ensemble Monte Carlo (on r²SCAN's valleys corrected by HSE06) run on Li2HgGeO4 in I-42m finished: transient electron drift velocity averaged over the initial 50 nm at 100 kV/cm and 600 K = 0.40 10⁷ cm/s, electron drift velocity at 100 kV/cm and 600 K = 0.41 10⁷ cm/s